hexagonal InSc4N3 (P6_3/mmc), (0001) surface
functional: r²SCAN
remark: on the Sc side of (0001), nearest to Sc
ΔE‡_diss from H2(g) (r²SCAN): 0.169 eV
ETS for H2 dissociation in r2SCAN: 0.17 eV

rhombohedral AlAg17Pt9 (R3m)
functional: r²SCAN
V/N: 16.3 A^3/atom

rhombohedral Pd2Ca3 (R-3), (10-11) surface
functional: PBEsol
vacuum work function: 2.96 eV

La7YSc8O24 (Cm), (20-1) surface
functional: r²SCAN
surface formation energy: 1.34 J/m^2